First-principles data

We ran PBE+D3(BJ) on monoclinic W2Mo2S3Se5 (#8) (+2% biaxial strain in the (100) plane, other dimensions held) and found that its harmonic average of the effective mass of holes over crystal directions is 0.757 mₑ, its energy relative to the unstrained structure is 11.05 meV atom⁻¹ and its mean in-plane stress σ∥ (positive = tensile) is 4.667 GPa.
We ran GGA-PBEsol on a sheet of NbReS4 (+4.8% biaxial strain in its plane) and found that its me* is 1.49 mₑ.
We ran PBE+D3(BJ) on hexagonal aluminum gallium nitride AlGa3N4 (#187) and found that its D_calc is 3.967 g/cm³, its average nearest-neighbour interatomic distance is 1.836 Å, its lattice constant a is 3.180 Å, its unit-cell edge length c is 13.96 Å and its average of the 3 shortest interatomic distances from the Ga site is 1.836 Å.
We ran MACE-MPA-0 (machine-learned potential) on tetragonal barium aluminum lead oxide BaAl2PbO6 (#123) and found that its enthalpy of formation is -2.31 eV per atom.